Computed values

When a neutral V_Pb center in Zr5Pb3As (P63/mcm, #193) (supercell size: 36 atoms) is calculated with DFT-r2SCAN, the mean radial displacement of the defect's first coordination shell (positive outward) is -0.028 Å and the maximum change in position of a host atom is 0.087 Å.

We ran DFT-r2SCAN on a neutral v_Ga center in VPtGa (I4mm, #107) (supercell size: 27 atoms) and found that its mean radial displacement of the defect's first coordination shell (positive outward) is -0.035 Å and its maximum change in position of a host atom is 0.122 Å.

When a neutral V_Mg center (6-fold site) in Mg2Ge3O8 (P63mc, #186) (supercell size: 26 atoms) is calculated with DFT-r2SCAN, the mean radial displacement of the defect's first coordination shell (positive outward) is 0.098 Å and the maximum change in position of a host atom is 0.141 Å.

When a neutral Pd vacancy (next to 2 Al and 10 Pd) in Pd7Al (Fm-3m) (32-atom cell) is calculated with DFT-r2SCAN, the mean radial displacement of the defect's first coordination shell (positive outward) is -0.052 Å and the maximum change in position of a host atom is 0.072 Å.

When a neutral Pt-on-Al antisite in PtCu3Al (R3m) (35-atom cell) is calculated with DFT-r2SCAN, the mean radial displacement of the defect's first coordination shell (positive outward) is 0.021 Å and the maximum change in position of a host atom is 0.083 Å.

When a neutral Ag_Sn center in Ag2CuSnSe4 (I-42m, #121) (supercell size: 32 atoms) is calculated with DFT-r2SCAN, the mean radial displacement of the defect's first coordination shell (positive outward) is -0.016 Å and the maximum change in position of a host atom is 0.100 Å.

When a neutral Mn_Ti center in TiMnCoSn (F-43m, #216) (supercell size: 32 atoms) is calculated with DFT-r2SCAN, the mean radial displacement of the defect's first coordination shell (positive outward) is -0.006 Å and the maximum change in position of a host atom is 0.021 Å.

We ran DFT-r2SCAN on a neutral Sn-on-Te antisite (site 5 of 6) in SnGe5Te6 (Cm) (36-atom cell) and found that its mean radial displacement of the defect's first coordination shell (positive outward) is -0.132 Å and its maximum change in position of a host atom is 0.200 Å.

We ran DFT-r2SCAN on a neutral V_Sb center (site 1 of 3) in Al5P2Sb3 (R3m, #160) (supercell size: 70 atoms) and found that its mean radial displacement of the defect's first coordination shell (positive outward) is -0.270 Å and its maximum change in position of a host atom is 0.567 Å.

We ran DFT-r2SCAN on a neutral Fe_S center in α-FeSO4 (supercell size: 36 atoms) and found that its mean radial displacement of the defect's first coordination shell (positive outward) is 0.374 Å and its maximum change in position of a host atom is 0.384 Å.

We ran DFT-PBEsol on a neutral Te-on-Hg antisite in HgCdSeTe (R3m) (28-atom cell) and found that its mean radial displacement of the defect's first coordination shell (positive outward) is 0.098 Å and its maximum change in position of a host atom is 0.198 Å.

When a neutral Mo_Pt center in Mo2RhPt (P4/mmm, #123) (supercell size: 32 atoms) is calculated with DFT-r2SCAN, the mean radial displacement of the defect's first coordination shell (positive outward) is -0.007 Å and the maximum change in position of a host atom is 0.033 Å.

We ran DFT-HSE06 on a neutral V_O center (site 1 of 2) in β-RbCO2 (supercell size: 32 atoms) and found that its mean radial displacement of the defect's first coordination shell (positive outward) is -0.224 Å and its maximum change in position of a host atom is 0.235 Å.

We ran DFT-PBEsol on a neutral V_Au center in RbK3Au2Sb2 (Pm, #6) (supercell size: 32 atoms) and found that its mean radial displacement of the defect's first coordination shell (positive outward) is -0.027 Å and its maximum change in position of a host atom is 0.079 Å.

We ran DFT-r2SCAN on a neutral Sn_Au center (11-fold site) in Ca2Au3Sn2 (C2/m, #12) (supercell size: 42 atoms) and found that its mean radial displacement of the defect's first coordination shell (positive outward) is 0.070 Å and its maximum change in position of a host atom is 0.183 Å.

We ran DFT-r2SCAN on a neutral Sc_Ti center in ScCoTiSi2 (C2/m, #12) (supercell size: 30 atoms) and found that its mean radial displacement of the defect's first coordination shell (positive outward) is 0.026 Å and its maximum change in position of a host atom is 0.087 Å.